Simulation summary

When BaSbO₃ (space group R3̄) is calculated with r2SCAN, the E_f is -2.20 eV atom⁻¹. We ran r2SCAN on Am4Se7S (space group P1) and found that its E_f is -1.57 eV atom⁻¹. We ran r²SCAN+rVV10 on Ba₂MnTeSe₂ (space group Pnma) and found that its E_f is -1.84 eV atom⁻¹. We ran r²SCAN+U on CoTiF6 (space group C2/m) and found that its E_f is -3.17 eV atom⁻¹. When Ra6Po5 (space group C2/m) is calculated with r²SCAN+rVV10, the E_f is -1.54 eV atom⁻¹. We ran r²SCAN+rVV10 on UNBr (space group R-3m) and found that its E_f is -1.81 eV atom⁻¹. When Zr₂Pt (space group I4/mcm) is calculated with r2SCAN, the E_f is -0.82 eV atom⁻¹. We ran r2SCAN on Ca2ZrIr4Ge3 (space group P-4m2) and found that its E_f is -0.78 eV atom⁻¹.